Q: What does ωB97M-V/SMD//B3LYP-D4 give for the aqueous cleavage of the Hf-O bond of Hf(OH)3-OAl(OH)2(H2O) (a cluster model of doped or mixed HfO2) by H2O2 (keeping its O-O bond) (1 M etchant, 3 more waters treated explicitly, bond from the metal to the incoming group forms first) (remark: this method missed its lab check; includes the metal's uptake of water; the metal may hold too few waters; forms with a further bridge, which can be much lower, were left out)?
A: The ΔG of the reactant complex vs. separated reactants (25 °C) is -81.3 kJ mol⁻¹, the free energy of the Hf–O bond-forming transition state TS1 relative to the isolated reactants at 25 °C is -31.8 kJ mol⁻¹, the G$_{rel}$ of the 1st intermediate (intact bond, new metal-bound group other than H2O, T = 25 °C, referenced to separated reactants) is -66.5 kJ mol⁻¹, the relative Gibbs energy of TS2 (hydrogen transfer, 25 °C, separated reactants as zero) is -56.1 kJ mol⁻¹, the Gibbs energy of the 2nd intermediate with respect to the infinitely separated reactants at 25 °C (bond retained, new group other than water coordinated to the metal) is -89.0 kJ mol⁻¹ and the relative Gibbs energy of transition state 3 (Hf-O formation and 3 H transfers, separated reactants = 0, 25 °C) is -56.2 kJ mol⁻¹.

Q: What does r2SCAN-D4/SMD//B3LYP-D4 give for Ge-H bond scission by HF in GeH(GeH$_3$)$_2$-H (a Ge model cluster) in water (1 further explicit water, etchant at 1 mol/L, direct path with no adduct) (remark: this method missed its lab check)?
A: The ΔG of the reactant complex vs. separated reactants (25 °C) is 26.2 kJ mol⁻¹, the ΔG‡ vs. separated reactants (Ge–F formation, Ge–H cleavage, H transfer, 25 °C) is 159.7 kJ mol⁻¹ and the Gibbs energy ΔG of the post-reactive complex relative to the reactants at infinite separation (25 °C) is 9.6 kJ mol⁻¹.

Task: estimate the ωB97M-V/C-PCM//B3LYP-D4 result for the aqueous cleavage of the Ti-N bond of Ti(OOH)(OH)2-NHTi(OH)3 (a cluster model of titanium nitride in peroxide) by H2O2 (keeping its O-O bond) (3 further explicit waters, etchant at 1 mol/L, a path on which the metal first binds the new group) (remark: this method missed its lab check; includes the metal's uptake of water; the metal may hold too few waters; forms with a further bridge, which can be much lower, were left out).
Answer: ΔG of the reactant complex vs. separated reactants (25 °C) 9.8 kJ mol⁻¹, free energy of the Ti–O bond-forming transition state TS1 relative to the isolated reactants at 25 °C 19.6 kJ mol⁻¹, G(intermediate) − G(separated reactants) at 25 °C (bond intact, new non-aqua ligand on the metal) 2.5 kJ mol⁻¹, ΔG‡(TS2) with respect to the separated reactants for Ti–N bond scission at 25 °C 57.8 kJ mol⁻¹ and Gibbs energy ΔG of the post-reactive complex relative to the reactants at infinite separation (25 °C) -60.8 kJ mol⁻¹

Task: estimate the ωB97M-V/C-PCM//B3LYP-D4 result for the aqueous cleavage of the Si-N bond of Si(OH)3-NHSiH3 (a cluster model of silicon nitride) by HF with HCl (3 further explicit waters, etchant at 1 mol/L, its parts already together, associative path) (remark: this method missed its lab check).
Answer: ΔG of the reactant complex vs. separated reactants (25 °C) -0.5 kJ mol⁻¹, ΔG$_{TS1}$ referenced to the separate reactants (Si–F bond making and H transfer, T = 25 °C) 16.9 kJ mol⁻¹, ΔG(separated reactants → intermediate adduct) at 25 °C -23.6 kJ mol⁻¹, ΔG‡(TS2) with respect to the separated reactants for Si–N bond scission at 25 °C -3.4 kJ mol⁻¹ and Gibbs energy ΔG of the post-reactive complex relative to the reactants at infinite separation (25 °C) -87.6 kJ mol⁻¹

Task: estimate the DLPNO-CCSD(T)/CBS//B3LYP-D4 plus ωB97M-V/SMD solvation result for the aqueous cleavage of the Si-Br bond of SiH2(SiH3)-Br (a cluster model of silicon after a halogen's etch) by OH⁻ (3 further explicit waters, etchant at 1 mol/L, direct path with no adduct) (remark: this method missed its lab check).
Answer: ΔG of the reactant complex vs. separated reactants (25 °C) 33.7 kJ mol⁻¹ and Gibbs energy ΔG of the post-reactive complex relative to the reactants at infinite separation (25 °C) -99.3 kJ mol⁻¹

Q: What does LC-ωPBE-D3(BJ)/SMD//B3LYP-D4 give for the cleavage of the Ge-H bond in GeH(GeH$_3$)$_2$-H (Ge cluster model) by aqueous HF$_2$⁻ (no further explicit waters, etchant at 1 mol/L, direct path with no adduct) (remark: this method missed its lab check; with so few waters the separated reactants lie too high, so the etchant seems too reactive)?
A: The ΔG of the reactant complex vs. separated reactants (25 °C) is 26.5 kJ mol⁻¹, the ΔG‡ vs. separated reactants (Ge–F formation, Ge–H cleavage, H transfer, 25 °C) is 134.4 kJ mol⁻¹ and the Gibbs energy ΔG of the post-reactive complex relative to the reactants at infinite separation (25 °C) is 33.4 kJ mol⁻¹.

Q: What does LC-ωPBE-D3(BJ)/SMD//B3LYP-D4 give for the aqueous cleavage of the Ge-Si bond of Ge(SiH3)2(OH)-SiH3 (a cluster model of SiGe) by HF2⁻ (3 further explicit waters, etchant at 1 mol/L, direct path with no adduct) (remark: this method missed its lab check)?
A: The ΔG of the reactant complex vs. separated reactants (25 °C) is 22.6 kJ mol⁻¹ and the Gibbs energy ΔG of the post-reactive complex relative to the reactants at infinite separation (25 °C) is 9.7 kJ mol⁻¹.

Q: What does ωB97M-V/SMD//B3LYP-D4 give for water attack on cluster-modeled SiO$_2$ (Si(OH)$_3$-OSi(OH)$_3$) with Si-O bond rupture in aqueous solution (microsolvated by 4 additional waters, in pure water, associative channel) (remark: this method missed its lab check)?
A: The ΔG of the reactant complex vs. separated reactants (25 °C) is 3.0 kJ mol⁻¹, the ΔG(separated reactants → intermediate adduct) at 25 °C is 78.0 kJ mol⁻¹ and the Gibbs energy ΔG of the post-reactive complex relative to the reactants at infinite separation (25 °C) is 20.3 kJ mol⁻¹.

Q: What does ωB97M-V/SMD//B3LYP-D4 give for the aqueous cleavage of the Si-O bond of SiF3-OSO2OH (a cluster model of SiO2 in sulfuric acid) by HF with H3O⁺ (with 3 extra water molecules treated explicitly, 1 mol L⁻¹ preassembled etchant, via an associative pathway) (remark: this method missed its lab check)?
A: The ΔG of the reactant complex vs. separated reactants (25 °C) is -5.4 kJ mol⁻¹, the ΔG$_{TS1}$ referenced to the separate reactants (Si–F bond making and H transfer, T = 25 °C) is 11.0 kJ mol⁻¹, the ΔG(separated reactants → intermediate adduct) at 25 °C is -21.5 kJ mol⁻¹ and the Gibbs energy ΔG of the post-reactive complex relative to the reactants at infinite separation (25 °C) is -35.3 kJ mol⁻¹.

Q: What does PBE0-D3(BJ)/SMD//B3LYP-D4 give for the aqueous cleavage of the Ge-H bond of GeH(GeH3)2-H (a cluster model of germanium) by F⁻ (6 further explicit waters, etchant at 1 mol/L, direct path with no adduct) (remark: this method missed its lab check)?
A: The ΔG of the reactant complex vs. separated reactants (25 °C) is 22.0 kJ mol⁻¹, the ΔG‡ vs. separated reactants (Ge–F formation, Ge–H cleavage, H transfer, 25 °C) is 154.1 kJ mol⁻¹ and the Gibbs energy ΔG of the post-reactive complex relative to the reactants at infinite separation (25 °C) is 58.8 kJ mol⁻¹.

Task: estimate the PBE0-D3(BJ)/SMD//B3LYP-D4 result for the aqueous cleavage of the Si-O bond of Si(OH)2-O in the ring Si(OH)2O(SiH2O) (a cluster model of strained SiO2) by HF with H3O⁺ (with 3 extra water molecules treated explicitly, 1 mol L⁻¹ preassembled etchant, via an associative pathway) (remark: this method missed its lab check).
Answer: ΔG of the reactant complex vs. separated reactants (25 °C) 24.5 kJ mol⁻¹, G$_{rel}$ of the 1st TS (Si–F formation with 2-fold H transfer, 25 °C, separated reactants as reference) 36.1 kJ mol⁻¹, ΔG(separated reactants → intermediate adduct) at 25 °C -12.1 kJ mol⁻¹ and Gibbs energy ΔG of the post-reactive complex relative to the reactants at infinite separation (25 °C) -95.4 kJ mol⁻¹

Q: What does ωB97M-V/C-PCM//B3LYP-D4 give for the aqueous cleavage of the Si-C bond of SiF3-CH(SiH3)2 (a cluster model of SiC or SiCO) by F⁻ (3 further explicit waters, etchant at 1 mol/L, associative path) (remark: this method missed its lab check)?
A: The ΔG of the reactant complex vs. separated reactants (25 °C) is 39.6 kJ mol⁻¹, the Gibbs energy of the first transition state relative to the separated reactants (Si-F forms and Si-O forms, 25 °C) is 86.2 kJ/mol, the ΔG(separated reactants → intermediate adduct) at 25 °C is -7.0 kJ mol⁻¹, the Gibbs free energy change ΔG on going from the separated reactants to the second TS (Si–C scission and hydrogen transfer) at 25 °C is 94.4 kJ mol⁻¹ and the Gibbs energy ΔG of the post-reactive complex relative to the reactants at infinite separation (25 °C) is -102.5 kJ mol⁻¹.

Q: What does ωB97M-V/C-PCM//B3LYP-D4 give for the aqueous oxidation of the Si-Si bond of SiH2(OH)-SiH2PH2 (a cluster model of phosphorus-doped silicon) by H2O2 (stepwise oxidative pathway, 1 M etchant, 3 added explicit waters) (remark: this method missed its lab check)?
A: The ΔG of the reactant complex vs. separated reactants (25 °C) is 30.2 kJ mol⁻¹, the relative free energy ΔG of the adduct IM1 at 25 °C (separated reactants taken as zero) is 83.6 kJ mol⁻¹, the Gibbs free energy of TS2 (2 H transfers) relative to the separated reactants at 25 °C is 86.0 kJ mol⁻¹, the ΔG(IM2) relative to isolated reactants (adduct, T = 25 °C) is 38.7 kJ mol⁻¹, the Gibbs energy of the third transition state relative to the separated reactants (Si-O forms, Si-Si breaks, O-O breaks and 3 H transfers, 25 °C) is 89.0 kJ/mol and the Gibbs energy ΔG of the post-reactive complex relative to the reactants at infinite separation (25 °C) is -522.1 kJ mol⁻¹.

Task: estimate the PBE0-D3(BJ)/SMD//B3LYP-D4 result for the H$_3$PO$_4$-facilitated splitting of the Si–N linkage of Si(OH)$_2$F-NHSiH$_3$ (a molecular model of silicon nitride) by water in aqueous media (3 additional explicit water molecules, 1 M etchant, associative mechanism) (remark: this method missed its lab check).
Answer: ΔG of the reactant complex vs. separated reactants (25 °C) 17.5 kJ mol⁻¹, free energy of the Si–O bond-forming transition state TS1 relative to the isolated reactants at 25 °C 37.7 kJ mol⁻¹, relative free energy ΔG of the adduct IM1 at 25 °C (separated reactants taken as zero) 36.1 kJ mol⁻¹, relative Gibbs energy of TS2 (hydrogen transfer, 25 °C, separated reactants as zero) 35.0 kJ mol⁻¹, ΔG(IM2) relative to isolated reactants (adduct, T = 25 °C) 32.1 kJ mol⁻¹ and free energy of adduct intermediate IM3 with respect to the isolated reactants at 25 °C 7.1 kJ mol⁻¹

Task: estimate the r2SCAN-D4/SMD//B3LYP-D4 result for the aqueous cleavage of the Si-Si bond of SiH2(SiH3)-SiH3 (a cluster model of silicon) by water (helped by HF) (3 further explicit waters, etchant at 1 mol/L, direct path with no adduct) (remark: this method missed its lab check).
Answer: ΔG of the reactant complex vs. separated reactants (25 °C) 29.5 kJ mol⁻¹, free-energy barrier from the separated reactants for Si–O bond formation and Si–Si bond cleavage with 4 hydrogen transfers at 25 °C 137.7 kJ mol⁻¹ and Gibbs energy ΔG of the post-reactive complex relative to the reactants at infinite separation (25 °C) -29.8 kJ mol⁻¹

Task: estimate the r2SCAN-D4/SMD//B3LYP-D4 result for the attack of aqueous H$_3$PO$_4$ that severs the Zn–O bond of Zn(OH)(H$_2$O)$_2$–OGa(OH)$_2$(H$_2$O) (a molecular model of indium, gallium, zinc or tin oxides such as IGZO or ITO) (1 M etchant, 3 more waters treated explicitly, bond from the metal to the incoming group forms first) (remark: this method missed its lab check; includes the metal's uptake of water; the metal may hold too few waters; forms with a further bridge, which can be much lower, were left out).
Answer: ΔG of the reactant complex vs. separated reactants (25 °C) -54.5 kJ mol⁻¹, free energy of the Zn–O bond-forming transition state TS1 relative to the isolated reactants at 25 °C -38.7 kJ mol⁻¹, G(intermediate) − G(separated reactants) at 25 °C (bond intact, new non-aqua ligand on the metal) -69.3 kJ mol⁻¹, ΔG‡(TS2) with respect to the separated reactants for Zn–O bond scission at 25 °C -54.4 kJ mol⁻¹ and Gibbs energy ΔG of the post-reactive complex relative to the reactants at infinite separation (25 °C) -58.0 kJ mol⁻¹

Q: What does DLPNO-CCSD(T)/CBS//B3LYP-D4 plus ωB97M-V/SMD solvation give for the aqueous cleavage of the Si-Si bond of SiH(NH2)2-SiH3 (a cluster model of silicon-rich nitride) by HF2⁻ (3 additional explicit water molecules, 1 M etchant, associative mechanism) (remark: this method missed its lab check)?
A: The ΔG of the reactant complex vs. separated reactants (25 °C) is 38.2 kJ mol⁻¹, the relative free energy ΔG of the adduct IM1 at 25 °C (separated reactants taken as zero) is -30.5 kJ mol⁻¹, the relative free energy of TS2 at 25 °C (Si-F bond formation, separated reactants taken as zero) is 35.2 kJ mol⁻¹, the ΔG(IM2) relative to isolated reactants (adduct, T = 25 °C) is -1.3 kJ mol⁻¹, the Gibbs energy of the third transition state relative to the separated reactants (Si-Si breaks, 25 °C) is 21.7 kJ/mol and the G$_{rel}$ of intermediate 3 (bond cleaved, new substituent on the central atom, 25 °C, zero at isolated reactants) is -24.8 kJ mol⁻¹.

Task: estimate the ωB97M-V/C-PCM//B3LYP-D4 result for the oxidation of the Ge–Si bond in the SiGe cluster model Ge(SiH$_3$)(OH)$_2$-SiH$_3$ by H$_2$O$_2$ in aqueous solution (1 further explicit water, etchant at 1 mol/L, multistep oxidation) (remark: this method missed its lab check).
Answer: ΔG of the reactant complex vs. separated reactants (25 °C) 19.6 kJ mol⁻¹, G$_{rel}$ of the 1st TS (Si–O formation with 2-fold H transfer, 25 °C, separated reactants as reference) 90.1 kJ mol⁻¹, Gibbs free energy change from the isolated reactants to the first intermediate, in which the bond remains intact, at 25 °C 88.9 kJ mol⁻¹, ΔG‡(TS2) with respect to the separated reactants for Ge–Si bond scission at 25 °C 97.6 kJ mol⁻¹, free-energy change at 25 °C from the separated reactants to the second intermediate (in which the bond is broken and the site left vacant) 26.0 kJ mol⁻¹ and Gibbs energy of the third transition state relative to the separated reactants (Ge-O forms, O-O breaks and 2 H transfers, 25 °C) 68.5 kJ/mol

Q: What does LC-ωPBE-D3(BJ)/SMD//B3LYP-D4 give for the aqueous cleavage of the Si-Cl bond of SiCl2(OH)-Cl by OH⁻ (3 further explicit waters, etchant at 1 mol/L, associative path) (remark: this method missed its lab check)?
A: The ΔG of the reactant complex vs. separated reactants (25 °C) is -46.4 kJ mol⁻¹, the free energy of the Si–O bond-forming transition state TS1 relative to the isolated reactants at 25 °C is 19.5 kJ mol⁻¹, the ΔG(separated reactants → intermediate adduct) at 25 °C is 17.5 kJ mol⁻¹, the free energy of the second transition state (Si–Cl bond breaking and 3 hydrogen transfers) with respect to the isolated reactants at 25 °C is 28.2 kJ mol⁻¹ and the Gibbs energy ΔG of the post-reactive complex relative to the reactants at infinite separation (25 °C) is -125.0 kJ mol⁻¹.

Task: estimate the ωB97M-V/C-PCM//B3LYP-D4 result for the attack of aqueous HCl that severs the Zn–O bond of Zn(OH)(H$_2$O)$_2$–OSn(OH)$_3$ (a molecular model of indium, gallium, zinc or tin oxides such as IGZO or ITO) (1 M pre-complexed etchant, +3 explicit H2O, new metal-ligand bond forms first) (remark: this method missed its lab check; includes the metal's uptake of water; the metal may hold too few waters; forms with a further bridge, which can be much lower, were left out).
Answer: ΔG of the reactant complex vs. separated reactants (25 °C) -143.3 kJ mol⁻¹, free energy of the Zn–Cl bond-forming transition state TS1 relative to the isolated reactants at 25 °C -129.6 kJ mol⁻¹, G(intermediate) − G(separated reactants) at 25 °C (bond intact, new non-aqua ligand on the metal) -165.2 kJ mol⁻¹, ΔG‡(TS2) with respect to the separated reactants for Zn–O bond scission at 25 °C -141.7 kJ mol⁻¹ and Gibbs energy ΔG of the post-reactive complex relative to the reactants at infinite separation (25 °C) -154.7 kJ mol⁻¹

Task: estimate the ωB97M-V/C-PCM//B3LYP-D4 result for Si–Si bond rupture in aqueous medium with OH⁻ as the etching species (silicon represented by the cluster Si(SiH$_3$)$_3$–SiH$_3$) (3 extra explicit H2O, [etchant] = 1 M, direct route, no adduct) (remark: this method missed its lab check).
Answer: ΔG of the reactant complex vs. separated reactants (25 °C) 43.2 kJ mol⁻¹, relative Gibbs free energy of transition state 1 at 25 °C (Si–O bond making, Si–Si bond breaking and H transfer, separated reactants = 0) 64.6 kJ mol⁻¹, Gibbs energy with respect to the infinitely separated reactants of the intermediate with the bond cleaved and a new group attached to the centre at 25 °C 32.5 kJ mol⁻¹, relative Gibbs energy of TS2 (hydrogen transfer, 25 °C, separated reactants as zero) 51.6 kJ mol⁻¹ and Gibbs energy ΔG of the post-reactive complex relative to the reactants at infinite separation (25 °C) -49.1 kJ mol⁻¹

Q: What does ωB97M-V/SMD//B3LYP-D4 give for the aqueous cleavage of the Si-Si bond of SiH(GeH3)2-SiH3 (a cluster model of SiGe) by OH⁻ (3 further explicit waters, etchant at 1 mol/L, associative path) (remark: this method missed its lab check)?
A: The ΔG of the reactant complex vs. separated reactants (25 °C) is 30.9 kJ mol⁻¹, the free energy of the Si–O bond-forming transition state TS1 relative to the isolated reactants at 25 °C is 52.5 kJ mol⁻¹, the relative free energy ΔG of the adduct IM1 at 25 °C (separated reactants taken as zero) is 25.9 kJ mol⁻¹, the relative Gibbs energy of TS2 (Si-Si cleavage, 25 °C, separated reactants = 0) is 62.5 kJ mol⁻¹, the relative Gibbs energy ΔG of INT2 (bond cleaved, incoming group bound to the central atom, 25 °C, separated reactants as zero) is 42.5 kJ mol⁻¹ and the Gibbs energy ΔG of the post-reactive complex relative to the reactants at infinite separation (25 °C) is -57.6 kJ mol⁻¹.

Task: estimate the ωB97M-V/SMD//B3LYP-D4 result for the breaking of the Ge-Sn bond in a cluster model of GeSn, GeH$_3$-SnH$_3$, on reaction with F⁻ in the aqueous phase (3 extra explicit H2O, [etchant] = 1 M, direct route, no adduct) (remark: this method missed its lab check).
Answer: ΔG of the reactant complex vs. separated reactants (25 °C) 33.2 kJ mol⁻¹, Gibbs energy of the first transition state relative to the separated reactants (Ge-F forms, Ge-O forms and Ge-Sn breaks, 25 °C) 116.1 kJ/mol, Gibbs energy with respect to the infinitely separated reactants of the intermediate with the bond cleaved and a new group attached to the centre at 25 °C 103.7 kJ mol⁻¹, relative Gibbs energy of TS2 (hydrogen transfer, 25 °C, separated reactants as zero) 145.7 kJ mol⁻¹ and Gibbs energy ΔG of the post-reactive complex relative to the reactants at infinite separation (25 °C) 76.3 kJ mol⁻¹

Task: estimate the ωB97M-V/C-PCM//B3LYP-D4 result for the aqueous Si(CH$_2$SiH$_3$)F$_2$-CH$_2$SiH$_3$ + F⁻ reaction (Si-C cleavage, SiC or SiCO cluster model) (3 additional explicit water molecules, 1 M etchant, associative mechanism) (remark: this method missed its lab check).
Answer: ΔG of the reactant complex vs. separated reactants (25 °C) 39.1 kJ mol⁻¹, free energy of the Si–F bond-forming transition state TS1 relative to the isolated reactants at 25 °C 42.6 kJ mol⁻¹, ΔG(separated reactants → intermediate adduct) at 25 °C 15.7 kJ mol⁻¹, Gibbs energy of the second transition state relative to the separated reactants (Si-O forms, Si-C breaks and H transfer, 25 °C) 151.0 kJ/mol and Gibbs energy ΔG of the post-reactive complex relative to the reactants at infinite separation (25 °C) -82.9 kJ mol⁻¹